wurtzite AlN (space group P63mc), Y on Al's site next to a vacancy of N, charge +2, spin 1/2, about Cs symmetry, nucleus: N with 4 Al at 1.82 to 1.91 Å, 1.82 Å from the atom with the most spin, mean of 2 alike by r²SCAN on HSE06 geometries (remark: the sign means little, as η is near 1) -> ¹⁴N quadrupole coupling constant e²qQ/h -0.20 MHz